alpha-Al2O3 [R-3c], N on O's site next to interstitial Cu, charge -1, spin 1/2, about C1 symmetry, nucleus: Al with 5 O at 1.79 to 2.08 Å and 1 Cu at 2.12 Å, with the most spin | DFT-HSE06 (remark: this charge is never the stable one; the isotropic part lacks core polarization) | aluminum-27 A-tensor principal value closest to zero 1091 MHz | aluminum-27 A-tensor principal value ranked second by magnitude 1091 MHz | largest-magnitude principal value of the ²⁷Al hyperfine tensor 1182 MHz
aluminum nitride, pair made of Y on the Al site and Si on the Al site, charge 0, spin 1/2, about C1 symmetry, nucleus: Al with 4 N at 1.88 to 1.90 Å, 5.28 Å from the atom with the most spin | DFT-HSE06 (remark: the isotropic part lacks core polarization) | aluminum-27 A-tensor principal value closest to zero 24.9 MHz | aluminum-27 A-tensor principal value ranked second by magnitude 24.9 MHz | largest-magnitude principal value of the ²⁷Al hyperfine tensor 27.9 MHz